formula, space group, system, functional, computed band gap [eV], observed
orthorhombic tridymite (SiO2), C2221, "(110) surface, 4.4 Å film", DFT-LDA, 5.3, bulk SiO2 (phase not stated): band gap = 9.0 eV (indirect)